First-principles data

r2SCAN predicts that the sodium barium gallium sulfide NaBaGaS3 (space group Pnma, orthorhombic) has an electron effective mass along b of 0.50 m₀, an electron effective mass m_e* along the c direction of 0.75 m₀ and an electron effective mass m_e* along the a direction of 0.87 m₀.
r²SCAN shifted to the HSE06 gap predicts that arsenopyrite-type FeSbS has a long-wavelength index of refraction of 4.19, an ε_∞ of 17.6, a real refractive index (589 nm) of 5.09, a static electronic birefringence of 0.050, a 589 nm birefringence of 0.491 and a lowest photon energy with direct absorption coefficient α_dir ≥ 1 μm⁻¹ of 1.75 eV.
r2SCAN gives the vanadium copper gallium carbide V4CuGaC2 (space group P-6m2, hexagonal) a ħω_p (intraband, unscreened) of 2.95 eV, a minimum Drude plasma frequency over polarization directions of 1.90 eV, a position of the lowest plasmon resonance of 13.39 eV, a solar energy absorption of an opaque layer of 44 %, a T_vis of a 10 nm film of 23 % and a spectral width of the indefinite-permittivity range of 0.00 eV.
r2SCAN gives the Ba-Cu-In-Ga compound Ba2CuIn4Ga3 (space group P-4m2, tetragonal) a ħω_p (intraband, unscreened) of 4.01 eV, a minimum Drude plasma frequency over polarization directions of 2.89 eV, a position of the lowest plasmon resonance of 11.22 eV, a −ε′/ε″ (633 nm) of 0.22, a solar energy absorption of an opaque layer of 39 % and a T_vis of a 10 nm film of 20 %.
r2SCAN predicts that the Mg-In-Sn compound Mg2InSn2 (space group Cmmm, orthorhombic) has a λ at the reflectance dip of 640 nm and a R_min at the reflectivity dip of 60 %.
r2SCAN gives the barium nickel copper germanide BaNiCuGe (space group R3m, rhombohedral) a Ba 5p electron count per atom (filled states) of 6.0, an occupied Ba 5p band centre relative to E_F of -13.99 eV, a Ni 3d electron count per atom (filled states) of 9.0, an occupied Ni 3d band centre relative to E_F of -1.56 eV, a Cu 3d electron count per atom (filled states) of 9.8 and an occupied Cu 3d band centre relative to E_F of -3.23 eV.
r2SCAN gives the Ni-Rh-Pt compound NiRh3Pt4 (space group I4/mmm, tetragonal) (remark: metallic, and in good metals electrons carry most of the heat) a Pugh ratio (K/G) of 2.33, a compressional wave velocity of 4.85 km s⁻¹, a S-wave velocity V_S of 2.53 km s⁻¹, an average speed of sound of 2.83 km s⁻¹, a θ_Debye of 348 K and a κ_ph,min of 0.94 W m-1 K-1.
HSE06 predicts that Bi2Sn2Te2S3 (space group P-3m1, trigonal) has a calculated smallest direct band-gap energy E_g,dir of 0.41 eV, a calculated band gap with SOC of 0.08 eV and a calculated min. direct gap (incl. SOC) of 0.08 eV.
r2SCAN predicts that the Ta-V-Cr-Ru compound TaVCrRu (space group F-43m, cubic) has a calculated band gap with SOC of 0.00 eV.
r2SCAN predicts that hexagonal calcium hydride has a Pugh ratio (K/G) of 1.54, a compressional wave velocity of 6.69 km s⁻¹, a S-wave velocity V_S of 3.94 km s⁻¹, an average speed of sound of 4.37 km s⁻¹, a θ_Debye of 583 K and a κ_ph,min of 1.6 W m-1 K-1.
r2SCAN gives the Ca-Pt-Cu-Ga compound Ca2Pt3CuGa4 (space group P-4m2, tetragonal) a real part of the dielectric function at 633 nm of -14 and an imaginary part of the relative permittivity at 633 nm of 13.
r2SCAN predicts that Na2HfSeS2 (space group C2/m) has an electron effective mass m_n* (density of states) of 3.3 m₀, an effective density of states in the conduction band at 300 K of 1.5e+20 cm⁻³, an energy difference between the first and second conduction bands of 0.03 eV, an effective mass (holes) of 0.84 m₀, a DOS effective mass m*_DOS (holes) of 0.90 m₀ and an effective density of states in the valence band at 300 K of 2.2e+19 cm⁻³.
r2SCAN predicts that lithium peroxide (space group P-62m, hexagonal) has a splitting of the top two valence bands of 0.00 eV.
r2SCAN gives the strontium platinum silver silicide Sr2Pt4AgSi3 (space group P-4m2, tetragonal) a ρ × λ (worst axis) of 29.7 ×10⁻¹⁶ Ω m².
HSE06 predicts that the barium rhodium oxide Ba4RhO6 (space group R-3c, rhombohedral) has a calculated smallest direct band-gap energy E_g,dir of 1.51 eV.
r2SCAN predicts that the Rh-Hf-Ga compound Rh2HfGa (space group Fm-3m, cubic) has a R at λ = 450 nm of 40 %, a R at λ = 550 nm of 44 %, a R at λ = 633 nm of 46 % and a R at λ = 650 nm of 46 %.
r2SCAN gives the Cr-Co-Ga compound CrCo4Ga3 (space group P4/mmm, tetragonal) a normalized volume derivative of the magnetic moment, (V/M)(dM/dV) of 1.40 and an incompressibility K of 195 GPa.
r²SCAN+rVV10 gives In4SbTe3 (space group I4/mmm, tetragonal) a free-carrier plasma frequency of 6.13 eV, a root mean square (RMS) electron velocity on the Fermi surface of 11.5 ×10⁵ m/s, a bulk resistivity × electron mean free path of 15.4 ×10⁻¹⁶ Ω m², a smallest principal plasma frequency of 5.73 eV, a highest plasma frequency ω_p in any direction of 6.33 eV and a resistivity × MFP along the best axis of 14.4 ×10⁻¹⁶ Ω m².
r2SCAN gives Ca3LaP3 (space group P213) a Pugh ratio (K/G) of 1.66, a compressional wave velocity of 5.39 km s⁻¹, a S-wave velocity V_S of 3.12 km s⁻¹, an average speed of sound of 3.46 km s⁻¹, a θ_Debye of 354 K and a κ_ph,min of 0.76 W m-1 K-1.
r²SCAN+rVV10 gives MgSbO2Br (space group P21/m, monoclinic) a nearest-neighbour Sb–O distance of 2.02 Å, a nearest-neighbour Mg–O distance of 2.06 Å and a nearest-neighbour Mg–Br distance of 2.60 Å.
r2SCAN predicts that the hafnium iridium germanide Hf2IrGe (space group P21/m, monoclinic) has a ħω_p (intraband, unscreened) of 3.96 eV, a minimum Drude plasma frequency over polarization directions of 3.33 eV, a position of the lowest plasmon resonance of 17.97 eV, a solar energy absorption of an opaque layer of 47 %, a T_vis of a 10 nm film of 27 % and a spectral width of the indefinite-permittivity range of 0.00 eV.
r²SCAN+U shifted to the HSE06 gap predicts that the strontium iron neptunium oxide Sr2FeNpO6 (space group P21/c, monoclinic) has a calculated onset–gap separation (E_onset − E_gap) of 0.58 eV, a lowest photon energy with direct absorption coefficient α_dir ≥ 10 μm⁻¹ of 2.52 eV, a direct optical absorption coefficient α at λ = 589 nm of 0.00 per μm and a limiting efficiency of a 0.5-micrometre-thick solar cell based on the direct absorption spectrum of 9.1 %.
r²SCAN+rVV10 predicts that the Ba-Ag-Bi compound BaAg3Bi2 (space group C2/m, monoclinic) has a ρ × λ (worst axis) of 117 ×10⁻¹⁶ Ω m².
r²SCAN+rVV10 predicts that the lanthanum iridium selenide La4Ir2Se (space group R-3m, rhombohedral) has an interband ε_2 at 0.5 eV of 79, an interband ε_2 at 0.75 eV of 34, an interband ε_2 at 1 eV of 24, an interband ε_2 at 1.25 eV of 24, an interband ε_2 at 1.5 eV of 25 and an interband ε_2 at 2 eV of 5.8.